First-principles data

[r2SCAN meta-GGA] orthorhombic CaMgAg6 (Pmm2, no. 25): hyperbolic window width = 0.00 eV, ⟨ε2^inter⟩ (800–2500 nm) = 49
[r2SCAN meta-GGA] NiGe (C2/m): hyperbolic window width = 0.00 eV, ⟨ε2^inter⟩ (800–2500 nm) = 32
[r2SCAN meta-GGA] hexagonal LaAu2Zn3 (P6/mmm, no. 191): hyperbolic window width = 0.00 eV, ⟨ε2^inter⟩ (800–2500 nm) = 39
[r2SCAN meta-GGA] tetragonal Sr2In7Ge (P-4m2, no. 115): hyperbolic window width = 0.00 eV, ⟨ε2^inter⟩ (800–2500 nm) = 30
[r2SCAN meta-GGA] tetragonal BaLa4In5 (P4/mmm, no. 123): hyperbolic window width = 0.00 eV, ⟨ε2^inter⟩ (800–2500 nm) = 35
[r2SCAN meta-GGA] rhombohedral Ba2NiAu6Ge (R-3m, no. 166): hyperbolic window width = 0.00 eV, ⟨ε2^inter⟩ (800–2500 nm) = 21
[r2SCAN meta-GGA] tetragonal PdAu4Zn5 (P4/mmm, no. 123): hyperbolic window width = 0.00 eV, ⟨ε2^inter⟩ (800–2500 nm) = 20
[r2SCAN meta-GGA] tetragonal Mg4RhAg3 (P4/mmm, no. 123): hyperbolic window width = 0.00 eV, ⟨ε2^inter⟩ (800–2500 nm) = 42
[r2SCAN meta-GGA] orthorhombic PdCu5Zn2 (Pbam, no. 55): hyperbolic window width = 0.00 eV, ⟨ε2^inter⟩ (800–2500 nm) = 41
[r2SCAN meta-GGA] MgPdZn11 (C2/m): hyperbolic window width = 0.00 eV, ⟨ε2^inter⟩ (800–2500 nm) = 70
[r2SCAN meta-GGA] orthorhombic Pr2Ni2Sn (Immm, no. 71): hyperbolic window width = 0.00 eV, ⟨ε2^inter⟩ (800–2500 nm) = 35
[r2SCAN meta-GGA] Y2Ni4ZnGe3 (P-4m2): hyperbolic window width = 0.00 eV, ⟨ε2^inter⟩ (800–2500 nm) = 31
[r2SCAN meta-GGA] tetragonal YAg2Zn4 (I4/mmm, no. 139): hyperbolic window width = 0.00 eV, ⟨ε2^inter⟩ (800–2500 nm) = 31
[r2SCAN meta-GGA] hexagonal BaMgCu2 (P63/mmc, no. 194): hyperbolic window width = 0.00 eV, ⟨ε2^inter⟩ (800–2500 nm) = 27
[r2SCAN meta-GGA] monoclinic CuAuSb4 (P21/c, no. 14): hyperbolic window width = 0.00 eV, ⟨ε2^inter⟩ (800–2500 nm) = 46
[r2SCAN meta-GGA] trigonal LaMgPd2Ge2 (P-3m1, no. 164): hyperbolic window width = 0.00 eV, ⟨ε2^inter⟩ (800–2500 nm) = 25